Computed values

With r2SCAN+rVV10, we obtain for U₃TiSb₅ (P6₃/mcm, No. 193) a uranium 6d occupation number per atom of 2.6, a uranium 5f occupation number per atom of 3.1, a centroid of the occupied U 5f PDOS (E_F = 0) of -0.84 eV, a titanium 3d occupation number per atom of 2.9, a centroid of the occupied Ti 3d PDOS (E_F = 0) of -1.87 eV and an antimony 5s occupation number per atom of 1.5.